[r2SCAN] Si (C2/m), -1% uniaxial strain along [100]: lowest optical phonon at the zone centre (negative if imaginary) = 98.45 cm⁻¹, mean lattice thermal conductivity at 300 K = 64.24 W/(m K), mean lattice thermal conductivity at 300 K with a single isotope of each element = 66.87 W/(m K); vs observed: unstrained Si (Fd-3m): thermal conductivity = 1.57 W/(cm K) (rounded guide value)
[PBEsol] CsCl2 (I4/mmm): lowest optical phonon at the zone centre (negative if imaginary) = 20.29 cm⁻¹, mean electronic relative permittivity = 3.216, long-wavelength refractive index (mean over directions) = 1.793, birefringence (extraordinary less ordinary index) = 0.680
[HSE06] orthorhombic CuSb2 (Pnnm): lowest optical phonon at the zone centre (negative if imaginary) = 53.07 cm⁻¹
[SevenNet-0 (machine-learned potential)] CaPbF6 (R-3) (remark: doubtful: it relaxed to a cell whose proportions differ from the given one's by over 8%): lowest optical phonon at the zone centre (negative if imaginary) = 64.85 cm⁻¹
[PBEsol] monoclinic TiVGe4 (C2/m): lowest optical phonon at the zone centre (negative if imaginary) = 116.5 cm⁻¹
[PBEsol] TaCo2Ga (Fm-3m), -3.6% biaxial strain in the (001) plane: lowest optical phonon at the zone centre (negative if imaginary) = 158.2 cm⁻¹
[PET-OMat-S (machine-learned potential)] rhombohedral Pd2V2C (R-3m): lowest optical phonon at the zone centre (negative if imaginary) = 69.87 cm⁻¹
[PBEsol] cubic AlCuPdIr (F-43m): lowest optical phonon at the zone centre (negative if imaginary) = 155.6 cm⁻¹
[HSE12s] GaAlAs2 (R3m): lowest optical phonon at the zone centre (negative if imaginary) = 57.83 cm⁻¹
[PBEsol] tetragonal PdMoZr2 (P4/mmm): lowest optical phonon at the zone centre (negative if imaginary) = 97.56 cm⁻¹
[MACE-MPA-0 (machine-learned potential)] hexagonal Cu2SbTe (P-6m2): lowest optical phonon at the zone centre (negative if imaginary) = 54.08 cm⁻¹
[PBEsol] hexagonal AlRbSi (P6_3/mmc): lowest optical phonon at the zone centre (negative if imaginary) = 50.94 cm⁻¹
[r2SCAN] CsGaPH (P3m1): lowest optical phonon at the zone centre (negative if imaginary) = 71.73 cm⁻¹, mean electronic relative permittivity = 6.256, long-wavelength refractive index (mean over directions) = 2.501
[PBEsol] orthorhombic MoHf2N3 (Immm): lowest optical phonon at the zone centre (negative if imaginary) = -64.32 cm⁻¹
[SevenNet-l3i5 (machine-learned potential)] TaW5 (Cmmm), -2.4% uniaxial strain along [001]: lowest optical phonon at the zone centre (negative if imaginary) = 111.9 cm⁻¹
[r2SCAN+D4] orthorhombic RbO2Cl (Cmcm): lowest optical phonon at the zone centre (negative if imaginary) = 27.09 cm⁻¹, mean electronic relative permittivity = 2.486, long-wavelength refractive index (mean over directions) = 1.577